Task: estimate the r²SCAN with the gap of HSE06, with independent particles result for trigonal NaLa2BiSe2 in P-3m1.
Answer: thin-film extinction coefficient (k) at λ = 248 nm 1.67 and film refractive index at 248 nm 2.42